DFT results

- loss of one Cl atom from adsorbed RhCl3 to the Rh(111) surface, leaving RhCl2* and Cl*, at a CO precoverage of 9.9 per nm², A = 1.01 nm²: harmonic transition-state theory on rev-vdW-DF2 (remark: this method missed its lab check on clean surfaces' barriers; may be too fast, as any rise to the separated fragments isn't counted) log10 of the forward rate constant in s⁻¹ (200 °C) 7.6, log10 of the forward rate constant in s⁻¹ (300 °C) 8.6, log10 of the forward rate constant in s⁻¹ (400 °C) 9.4, log10 of the reaction probability per collision from the gas (300 °C, if the layer doesn't block it) 0.0
- reaction Al(CH3)* → Al* + CH3* on Al/Cu-terminated θ-CuAl2(101): harmonic transition-state theory on r²SCAN+rVV10//rev-vdW-DF2 (remark: the same calculation in rev-vdW-DF2 missed its lab check on barriers) log10 of the forward rate constant in s⁻¹ (200 °C) 2.2, log10 of the forward rate constant in s⁻¹ (300 °C) 3.8, log10 of the forward rate constant in s⁻¹ (400 °C) 5.0, log10 of the backward rate constant in s⁻¹ (300 °C, per site at unit coverages) 4.3
- reaction HCOOH* + Br* → HCOO* + HBr* on the Mo(111) surface: harmonic transition-state theory on rev-vdW-DF2 (remark: this method missed its lab check on barriers; the path's real top is probably higher; only an estimate, as no saddle converged) log10 of the forward rate constant in s⁻¹ (200 °C, per site at unit coverages) -1.4, log10 of the forward rate constant in s⁻¹ (300 °C, per site at unit coverages) 1.3, log10 of the forward rate constant in s⁻¹ (400 °C, per site at unit coverages) 3.1, log10 of the backward rate constant in s⁻¹ (300 °C, per site at unit coverages) 12.6
- the reaction SiBr3CH3* → SiBr2CH3* + Br* on Si-terminated HfSi(210) (axes b < c < a): harmonic transition-state theory on optB88-vdW//rev-vdW-DF2 (remark: the same calculation in rev-vdW-DF2 missed its lab check on barriers; the saddle is mainly another motion than the bond's breaking) log10 of the forward rate constant in s⁻¹ (200 °C) 10.3, log10 of the forward rate constant in s⁻¹ (300 °C) 10.6, log10 of the forward rate constant in s⁻¹ (400 °C) 10.9, log10 of the backward rate constant in s⁻¹ (300 °C, per site at unit coverages) -8.2, log10 of the reaction probability per collision from the gas (300 °C) 0.0
- reaction Mo(Cp)* → Mo(cyclo[CCHCHCHCH])* + H* on Mo/Si-terminated tetragonal MoSi2(110): harmonic transition-state theory on RPBE//rev-vdW-DF2 log10 of the forward rate constant in s⁻¹ (200 °C) 2.1, log10 of the forward rate constant in s⁻¹ (300 °C) 3.8, log10 of the forward rate constant in s⁻¹ (400 °C) 5.0, log10 of the backward rate constant in s⁻¹ (300 °C, per site at unit coverages) 8.5
- surface reaction AlBrI2* → AlI2* + Br* on aluminum-terminated D023-ZrAl3(110): harmonic transition-state theory on r²SCAN+rVV10//rev-vdW-DF2 (remark: the same calculation in rev-vdW-DF2 missed its lab check on barriers) log10 of the forward rate constant in s⁻¹ (200 °C) 12.0, log10 of the forward rate constant in s⁻¹ (300 °C) 12.1, log10 of the forward rate constant in s⁻¹ (400 °C) 12.1, log10 of the backward rate constant in s⁻¹ (300 °C, per site at unit coverages) 10.8, log10 of the reaction probability per collision from the gas (300 °C) 0.0
- elementary step CCCH2CH2C(O)O* + * → CCCH2CHC(O)O* + H* on Ir(100): harmonic transition-state theory on optB88-vdW//rev-vdW-DF2 (remark: the same calculation in rev-vdW-DF2 missed its lab check on barriers) log10 of the forward rate constant in s⁻¹ (200 °C) 2.4, log10 of the forward rate constant in s⁻¹ (300 °C) 4.1, log10 of the forward rate constant in s⁻¹ (400 °C) 5.4, log10 of the backward rate constant in s⁻¹ (300 °C, per site at unit coverages) 4.6
- splitting of surface-bound SiClI into surface-bound SiI and one chlorine adatom on the nickel/silicon-terminated (010) face of NiSi (b the shortest axis, c the longest): harmonic transition-state theory on rev-vdW-DF2 (remark: this method missed its lab check on barriers) log10 of the forward rate constant in s⁻¹ (200 °C) 6.1, log10 of the forward rate constant in s⁻¹ (300 °C) 7.3, log10 of the forward rate constant in s⁻¹ (400 °C) 8.1, log10 of the backward rate constant in s⁻¹ (300 °C, per site at unit coverages) 5.7